Computed values

compound & case & method & remark & result \\
\hline
amorphous InGaZnO$_{4}$ with a low mass density of 5.24 g cm⁻³ & Zn atom (bonded to 3 O; to 4 O without the defect; 2.53 Å from the defect) at an O vacancy (charge +2; the missing O was bonded to 1 In and 3 Zn; nearest metals In at 2.2 Å, Zn at 2.3 Å, Zn at 2.4 Å, Zn at 2.5 Å and Ga at 3.6 Å) & LAK on r²SCAN geometries & such values missed their lab check; a learned potential made the glass; includes a lasting rearrangement of the glass & ⁶⁷Zn NMR quadrupolar coupling parameter C_Q 50.8 MHz \\
amorphous In-Ga-Zn oxide (In:Ga:Zn = 1:1:4) & Zn atom (bonded to 4 O; 3.66 Å from the defect) at an O vacancy (charge 0; the missing O was bonded to 4 Zn; nearest metals Zn at 1.5 Å, Zn at 1.8 Å, Zn at 1.9 Å, Zn at 3.2 Å and Zn at 3.3 Å) & HSE06 on r²SCAN geometries & such values missed their lab check; a learned potential made the glass & ⁶⁷Zn NMR quadrupolar coupling parameter C_Q 10.7 MHz \\
amorphous InGaZnO_x (In/Ga/Zn molar ratio 5/1/6) & Zn atom (bonded to 4 O at 1.91 to 2.22 Å), melt-quench model no. 1, without defects & r2SCAN meta-GGA & such values missed their lab check; a learned potential made the glass & ⁶⁷Zn NMR quadrupolar coupling parameter C_Q 27.2 MHz; quadrupolar asymmetry 0.19 \\
amorphous InGaZnO_x (In/Ga/Zn molar ratio 1/3/2) & Zn atom (bonded to 4 O; 2.92 Å from the defect) at interstitial H (charge -1; as H on metal; nearest metals In at 1.8 Å, Ga at 2.7 Å, Ga at 2.7 Å, Zn at 2.8 Å and Zn at 2.9 Å) & HSE06 on r²SCAN geometries & such values missed their lab check; a learned potential made the glass; usually not the lowest form at this charge & ⁶⁷Zn NMR quadrupolar coupling parameter C_Q 20.4 MHz \\
amorphous oxide of In and Zn in the atomic ratio 1:3 & Zn atom (bonded to 4 O; 1.74 Å from the defect) at an O vacancy (charge +2; the missing O was bonded to 1 In and 3 Zn; nearest metals Zn at 1.7 Å, In at 2.0 Å, Zn at 2.6 Å, Zn at 3.1 Å and Zn at 3.2 Å) & LAK on r²SCAN geometries & such values missed their lab check; a learned potential made the glass & ⁶⁷Zn NMR quadrupolar coupling parameter C_Q 14.5 MHz \\